First-principles data

Formula & System & Method & Remark & ¹⁷O QCC (C_Q) [MHz] \\
\hline
amorphous InZnO_x (In/Zn = 1/3) & O atom (bonded to 1 In and 3 Zn; 3.37 Å from the defect) at interstitial H (charge +1; as a hydroxyl; nearest metals Zn at 2.4 Å, Zn at 2.5 Å, Zn at 2.5 Å, Zn at 2.5 Å and In at 2.6 Å) & HSE06 on r2SCAN geometries & such values missed their lab check; a learned potential made the glass & 3.73 \\